Computed values

Q: What does HSE give for a defect pair of a Si substitutional on Zr and a Ge substitutional on Zr in m-zirconium(IV) oxide (charge +1, spin 1/2, about C1 symmetry, nucleus: Zr with 7 O at 2.00 to 2.44 Å, 2.12 Å from the atom with the most spin) (remark: the isotropic part lacks core polarization)?
A: The ⁹¹Zr anisotropic hyperfine coupling constant b (A∥ = a + 2b) is 0.78 MHz.

Task: estimate the HSE result for a defect pair of the O vacancy and a W substitutional on Hf in ordered Hf0.5Zr0.5O2 (Pc) (polar orthorhombic phase, Hf and Zr in alternate (001) planes, charge 0, spin 1, on the O site with 2 Hf and 2 Zr at a mean 2.19 Å, about C1 symmetry, nucleus: Zr with 7 O at 2.04 to 2.29 Å, 3.46 Å from the atom with the most spin) (remark: hardly checked against measurements for such a metal; the isotropic part lacks core polarization).
Answer: ⁹¹Zr anisotropic hyperfine coupling constant b (A∥ = a + 2b) -0.34 MHz